Computed values

| compound | space group | case | measured | functional | remark | result |
|---|---|---|---|---|---|---|
| orthorhombic ordered LaMg$_{3}$Si$_{0.5}$Ge$_{0.5}$ | Amm2 | - | - | HSE06 | - | N(E) within ~0.2 eV of E$_{F}$ 0.365 states/eV per atom |
| pyrite-type SiN$_{2}$ | - | biaxial ε$_{∥}$ = +1.2%, (001) plane | - | LDA | - | calculated band gap 5.25 eV |
| orthorhombic lanthanum cobaltate | Imma | - | LaCoO3 (phase not stated): saturation moment per atom 0.14 μB (film, 10 K, epitaxially strained on LSAT(111)) | r2SCAN-L | - | net magnetic moment μ 0.00 μ_B/atom |
| orthorhombic ordered Cd$_{0.4}$Hg$_{0.6}$S$_{0.6}$Se$_{0.4}$ | Imm2 | - | - | PET-OMAD-S (machine-learned potential) | - | Hill-averaged shear modulus G$_{H}$ 13.88 GPa; VRH-averaged elastic modulus E 38.38 GPa; ν (Hill average) 0.383; polycrystalline P-wave velocity 3.283 km/s; v$_{t}$ (polycrystal) 1.429 km/s; Debye temperature from elastic constants 161.3 K |
| tetragonal CoMo$_{4}$Nb$_{5}$ | P4/mmm | - | - | SevenNet-l3i5 (machine-learned potential) | - | average volume per atom 16.7 A^3/atom |
| Mo5Ru3Ni2 | Cm | - | - | HSE06 | - | average volume per atom 13.8 A^3/atom |
| tetragonal Rh$_{6}$CrLu | P4/mmm | - | - | PBEsol | - | compression modulus 235 GPa |
| NaTlIn$_{2}$ICl$_{3}$ | Pm, #6 | - | - | PET-OMat-S (machine-learned potential) | - | lowest zone-centre optic mode frequency (negative when imaginary) 21.66 1/cm |
| tetragonal Ga$_{4}$Au$_{3}$PdBa$_{2}$ | P$\bar{4}$m2 | - | - | HSE12s | - | N(E) within ~0.2 eV of E$_{F}$ 0.459 states/eV per atom |
| rhombohedral Ge$_{7}$Si$_{6}$C | R3m | at a pressure of 12 GPa | - | LDA | - | N(E) within ~0.4 eV of E$_{F}$ 0.083 states/eV per atom |
| tetragonal NiCuRh$_{8}$ | P4/mmm | at a pressure of 16 GPa | - | r2SCAN | - | relative volume change -5.271 % |
| monoclinic C$_{28}$H$_{20}$N$_{2}$O$_{2}$S$_{2}$ | P2$_{1}$/c | - | - | r2SCAN+D3(BJ) | - | minimum first-shell distance around C 1.080 Å; largest C–ligand distance in the first coordination shell 1.512 Å |
| trigonal ordered Zr$_{1.5}$Ti$_{0.5}$CGe | P3m1 | - | - | PET-MAD-S 1.6 (machine-learned potential) | without LO-TO splitting | highest phonon wavenumber at q = 0 (without LO–TO splitting) 586 1/cm |
| wolframite-type scandium orthoniobate | P2/c | - | - | PBEsol | - | compression modulus 174 GPa |
| tetragonal tungsten digermanide | I4/mmm | biaxial ε$_{∥}$ = +3.6%, (001) plane | - | PET-MAD-S 1.6 (machine-learned potential) | - | average volume per atom 15.9 A^3/atom |
| trigonal TiHf$_{2}$Se$_{3}$Te$_{3}$ | P3m1 | - | - | MS1 | doubtful: it includes the strain energy of another functional's geometry | heat of formation -1.06 eV/atom |
| triclinic Cu$_{4}$P$_{3}$Se$_{4}$ | P$\bar{1}$ | - | - | r2SCAN | - | heat of formation -0.19 eV/atom |
| monoclinic C$_{6}$Cl$_{2}$N$_{2}$S$_{4}$ | P2$_{1}$/c | - | - | r2SCAN+D4 | - | orientationally averaged effective hole mass (harmonic average) 3.426 mₑ |
| tetragonal Al$_{4}$Ni$_{5}$W | P4/mmm | biaxial ε$_{∥}$ = -1.5%, (001) plane | - | HSE06 | - | N(E) within ~0.2 eV of E$_{F}$ 0.400 states/eV per atom; average in-plane stress (tensile positive) -2.505 GPa |
| Sn6H12N3OP | R3m | - | - | LDA | doubtful: it includes the strain energy of another functional's geometry | heat of formation 0.09 eV/atom |
| beta-tantalum heminitride | - | ε_[1$\bar{1}$00] = -1.2%, uniaxial | - | r2SCAN | - | mean lateral strain ε$_{lat}$ 0.361 % |
| Nb3MoSe2Te6 | P3m1 | -1% uniaxial strain along [1-100] | - | r2SCAN-L | - | N(E) within ~0.4 eV of E$_{F}$ 0.679 states/eV per atom |
| orthorhombic ZnCu$_{2}$Ni$_{6}$ | Fmmm | - | - | PBEsol | - | heat of formation -0.04 eV/atom |
| orthorhombic phosphorus(III) fluoride | Ama2 | at a pressure of 4 GPa | - | r2SCAN+D3(BJ) | doubtful | orientationally averaged effective hole mass (harmonic average) 5.458 mₑ |